triclinic Na4WO5 (P-1) was studied in G0W0 with spin-orbit coupling, where its theoretical band gap equals 5.91 eV.
Within r2SCAN+rVV10, orthorhombic Cd4Te3S (001) (Pmm2) is found to have a surface energy of 0.49 J/m².
The (001) surface of fairfieldite (Ca2Mn(PO4)2·2H2O) was studied in r2SCAN+U+rVV10, where its surface energy equals 0.54 J/m².
orthorhombic YRhO3 (Pnma) was studied in r2SCAN meta-GGA, where its density equals 6.99 g/cm³, its energy above competing phases equals -45 meV/atom and its cohesive energy equals 6.06 eV/atom.
Cd6SiTe8 (F-43m) was studied in r2SCAN meta-GGA, where its electronic permittivity by r2SCAN equals 8.24.
Within r2SCAN meta-GGA, hexagonal Zr3Ti2Ge3 (P63/mcm) is found to have a density of 6.72 g/cm³, an energy above competing phases of -10 meV/atom, a cohesive energy of 5.63 eV/atom and a states at Fermi level of 0.46 per eV per atom.
Within r2SCAN meta-GGA, rhombohedral CaSnF6 (R-3) is found to have a bulk modulus of 7 GPa.
trigonal BaGeTeO6 (11-22) (P312) was studied in r2SCAN+rVV10, where its surface energy equals 1.00 J/m².
Within r2SCAN meta-GGA, Pb in dilute solid solution in tetragonal Hf3Ge2 (P4/mbm) is found to have a heat of solution of Pb of 1.14 eV, a heat of solution of Pb at saturation of 1.14 eV, a change of volume by one atom of Pb of 11.0 Å³ and a binding energy of Pb with a vacancy of 0.39 eV.
Within r2SCAN meta-GGA, trigonal RuIr2 (P-3m1) is found to have a shear modulus of 242 GPa and a Young's modulus of 595 GPa.
Within DD-r2SCANH with spin-orbit coupling, monoclinic HgZn2S3 (Cc) is found to have an excess of the least direct gap over the band gap by DD-r2SCANH of 0.00 eV.
Within r2SCAN meta-GGA, orthorhombic Sc5Rh2Al4 (101) (Pbam) is found to have a surface energy of 1.66 J/m².
rhombohedral Zr3Pt4 (10-10) (R-3) was studied in r2SCAN meta-GGA, where its surface energy equals 1.67 J/m².
Within r2SCAN meta-GGA, tetragonal HgZnGe2As4 (I-4) is found to have a formation energy of -0.11 eV per atom.
tetragonal YNbSi (P4/nmm) was studied in DFT (PBEsol) (remark: the magnetic order is undecided), where its net magnetic moment equals 0.17 μB per atom.
Within r2SCAN+rVV10, cubic TiNbTc2 (Fm-3m) is found to have a formation energy of -0.52 eV per atom.